First-principles data

slab model of the orthorhombic Pca21 Hf₀.₅Zr₀.₅O₂ (001) surface (free-standing, 6 cation layers), polar axis c, Hf and Zr in alternate planes, 1×2 cell, with 2 × (OH⁻ added on the positive face and H⁺ added on the negative face), doped with 2 N for O and 1 O vacancy per 53 Å² cell, dopants in the outermost cation layer at the polarization's negative face
functional: r²SCAN on r²SCAN+rVV10 geometries
remark: the same calculation in r2SCAN+rVV10 missed its lab check; includes a lasting rearrangement of the host; includes the doped film's leaving its phase with the dopants in the middle
energy change on dopant segregation from the middle of the slab (negative if energetically preferred): -0.646 eV per N

freestanding (-111)-oriented monoclinic HfO₂ (P21/c) thin film with a thickness of 6 cation layers, bare, doped with 2 N for O and 1 O vacancy per 44 Å² cell, dopants in the outermost cation layer
functional: r²SCAN+rVV10
remark: this method missed its lab check
energy change on dopant segregation from the middle of the slab (negative if energetically preferred): -0.593 eV per N

a free-standing (100) film of 6 cation layers cut from polar orthorhombic (Pca21) ZrO2, polar axis c, 1×2 cell, bare, doped with 2 N for O and 1 O vacancy per 51 Å² cell, dopants in the second cation layer
functional: r²SCAN+rVV10
remark: this method missed its lab check; the doped film is only metastable; the doped film is only metastable with the dopants in the middle
energy change on dopant segregation from the middle of the slab (negative if energetically preferred): -0.214 eV per N